Simulation summary

crystal & case & theory & remark & avg. bond length (stretching bonds) [angstrom] & Cartesian force constant of the bonded pair projected onto the bond axis [eV/Å²] & relative contribution of the named vibration to the band [%] \\
\hline
low-cristobalite SiO$_{2}$(101) (single-silanol coverage: 4.9 nm⁻²) & band of the Si-O stretch of OH bonded to Al and Si (one mode per cell) at the reacting site after the step O-SiMe3* + Al2Me6 → O-Al2Me5* + SiMe4 (earlier: SiMe3(NMe2) binds at O-H and loses NMe2 as HNMe2), A$_{cell}$ = 1.6 nm² & r2SCAN+rVV10 & the product may have lower forms & 1.680 & 18.8 & 67 \\